[r2SCAN meta-GGA] Co3InPbSn (space group P6/mmm): volume = 17.9 Å³/atom